Simulation summary

## clean Cu(111), surface Cu atom (bonded to 9 Cu, and to Al of the adsorbate; level with the adsorbate-free surface's top heavy atom; one of 3 alike) beside intact adsorbed AlMe, at a coverage of 1.14/nm²
r2SCAN ΔSCF on r2SCAN+rVV10 geometries results
remark: its lab check passed, but had no case like this
Cu 2p3/2 BE (vs. E$_F$, one-point calibration to experiment): 932.97 eV
Cu 2p3/2 core-level shift with respect to the substrate line: 0.17 eV
initial-state term of ΔE$_B$(Cu 2p3/2) relative to the substrate line: 0.21 eV
Cu 2p3/2 core-level shift from the substrate line (final-state part only): -0.04 eV